## a-InGaZnO4 at a low density of 5.24 g/cm³, O atom (of a hydroxyl; neighbours Ga at 2.09 Å (which has 5 O), Ga at 2.10 Å (5 O), Zn at 2.15 Å (4 O); H at 0.968 Å; 0.97 Å from the defect) at interstitial H (charge +1; as a hydroxyl; nearest metals Ga at 2.4 Å, Ga at 2.5 Å, Ga at 2.5 Å, Ga at 2.6 Å and Zn at 2.8 Å)
r2SCAN ΔSCF results
remark: a learned potential made the glass; without the cell's charged background, about 0.2 eV higher per unit of positive charge
O 1s core-level shift (CLS) from the mean O binding energy in the pristine film: 1.72 eV

## amorphous HfO2 between TiN(001) electrodes with 5.2 more O per nm², O atom (bonded to 1 Al at 1.90 Å, 1 Ti at 1.92 Å and 1 Hf at 2.09 Å; bonded to the added Al; 1.5 Å into the amorphous HfO2 from the electrode's outer plane) at Al on N's site (0.7 Å outside the electrode's outer plane) in a stack
LAK ΔSCF on r2SCAN geometries results
remark: atoms' shifts narrowly missed their lab check; one small model of the interface; the stack has a lower, rebuilt form; includes a wider rearrangement of the stack; atoms move off their sites; the shift's zero is unsure by a few tenths of an eV
O 1s CLS vs. the mean BE 3–5.5 Å from the metal in defect-free a-HfO2: 0.17 eV